With HSE06 ΔSCF on r²SCAN+rVV10 geometries, we obtain for a surface Hf atom (bonded to 5 O, and to F of the adsorbate; 1.4 Å below the adsorbate-free surface's top heavy atom) beside reacted WF6 (split into F5H2NW (with NH2 from the slab, on Hf and O) and F (on Hf)) on amino-functionalized (001) facet of monoclinic-phase HfO₂, carrying 3.8 NH₂ bridges and 3.8 OH bridges per nm² (surface coverage 0.95 nm⁻²) (remark: its lab check passed, but had no case like this; the surface is metastable, as it has a lower form; other products may be lower; less sure for a transition metal in a compound) a Hf 4f7/2 binding energy shift relative to the substrate peak of 0.03 eV.